Simulation summary

Within PET-OMat-S (machine-learned potential), HfNbInAl in P4mm, tetragonal is found to have a ΔHf of -0.2 eV per atom. Rb2HgSe in Fm-3m, cubic was studied in PBEsol, where its ΔHf equals -0.7 eV per atom. Within vdW-DF3-opt1, Zr3AgAl3Si2 in P-62m is found to have a ΔHf of -0.5 eV per atom. Cu2CdSiTe3S in Cm was studied in HSE06, where its ΔHf equals -0.4 eV per atom. Within r2SCAN, SbBPAs in Pmm2 is found to have a ΔHf of 0.1 eV per atom. Within optB86b-vdW, Rb2PdCdHgCl8 in Cm (remark: doubtful: it includes the strain energy of another functional's geometry) is found to have a ΔHf of -1.3 eV per atom. Within LAK, CsLiTeBrCl5 in P1 (remark: doubtful: it includes the strain energy of another functional's geometry) is found to have a ΔHf of -1.4 eV per atom. Within r2SCAN, SrZrPb2O7 in C2 is found to have a ΔHf of -2.1 eV per atom. Ti3S5Se in Cm was studied in optB88-vdW (remark: doubtful: it includes the strain energy of another functional's geometry), where its ΔHf equals -1.6 eV per atom. TiPd2Cd in P4/mmm was studied in vdW-DF-cx, where its ΔHf equals -0.6 eV per atom. Within r2SCAN, HgCd2ZnTe4 in I-4, tetragonal is found to have a ΔHf of -0.5 eV per atom. Ba2TiSnO6 in Fm-3m, cubic was studied in MS2, where its ΔHf equals -2.9 eV per atom.